Simulation summary

* Mo₂Ru₃ [I4/mmm, no. 139]: TPSS average DOS within approximately ±0.2 eV of the Fermi level 1.225 states/eV per atom